DFT results

Task: estimate the DFT (PBEsol) result for the (0001) surface of Sc3S2 (R-3c) (5.8 Å film).
Answer: specific surface energy 1.33 J m⁻²

Q: What does HSE06 hybrid DFT give for monoclinic Cs2AuCuSe2 (C2/m)?
A: The theoretical electronic band gap is 2.50 eV.

Task: estimate the HSE06 hybrid DFT result for tetragonal Sn3PbF12 (P4/mmm) (remark: doubtful: the cell's symmetry or starting geometry may have kept it from a lower structure).
Answer: theoretical electronic band gap 1.86 eV

Q: What does r2SCAN meta-GGA give for tetragonal VS2 (P4_2/mnm)?
A: The lattice parameter a is 5.701 Å, the unit cell dimension c is 3.202 Å, the D_calc is 3.671 g cm⁻³, the average nearest-neighbor distance is 2.291 Å and the mean nearest-neighbour (NN) distance of vanadium for a coordination number of 6 is 2.325 Å.

Q: What does DFT (PBEsol) give for monoclinic Rb2H2Te(010) (C2/c) (t_film = 5.9 Å)?
A: The specific surface energy is 0.18 J m⁻².

Task: estimate the PET-OMat-S (machine-learned potential) result for Cd substituting for Mg in MgYZn (P31m) (1 in 9).
Answer: ΔE_sub -0.33 eV

Q: What does DFT (PBEsol) give for orthorhombic LiCa4Sc3 (Cmmm)?
A: The formation enthalpy is 0.25 eV/atom.

Task: estimate the HISS result for rhombohedral KInSbH (R3m).
Answer: theoretical electronic band gap 1.74 eV

Task: estimate the DFT (PBEsol) result for a slab cut parallel to the (11-20) plane of Mn2FeCo (thickness ≈ 7 Å, Cr substituted for the outermost Mn) (remark: doubtful).
Answer: average nearest-neighbor distance 2.346 Å, out-of-plane distance between the outermost atoms 6.245 Å and substituent–host NN distance in the slab 2.251 Å

Q: What does DFT-LDA give for orthorhombic Cu7Zn2Ga2(010) (Imm2) (t_film = 10.8 Å)?
A: The work function Φ is 4.55 eV.

Q: What does vdW-DF-cx give for monoclinic In2Ga2S3Se3(100) (C2) (t_film = 19.0 Å)?
A: The valence band maximum below the vacuum level is 5.86 eV.

Q: What does DFT (PBEsol) give for B11 TiAg(101) (P4/nmm) (t_film = 10.8 Å) (remark: doubtful)?
A: The density of states within about 0.2 eV of the Fermi energy is 0.835 states/eV per atom.

Q: What does r2SCAN meta-GGA give for tetragonal Ba2La4Sb3O2 (I4/mmm)?
A: The formation enthalpy is -1.99 eV/atom.

Q: What does r2SCAN meta-GGA give for the (100) surface of VMoN (P4/nmm) (7.2 Å film) (remark: doubtful)?
A: The specific surface energy is 2.67 J m⁻².

Q: What does HSE06 hybrid DFT give for a neutral oxygen-site vacancy (v_{O}) (next to 1 Mo) in tetragonal TiV2MoO10 (P4) (28-atom supercell) (remark: doubtful)?
A: The theoretical maximum gap around the Fermi energy is 1.307 eV.

Task: estimate the DFT (PBEsol) result for a slab cut parallel to the (110) plane of ScPd (with a thickness of about 9 Å).
Answer: density of states within about 0.2 eV of the Fermi energy 0.821 states/eV per atom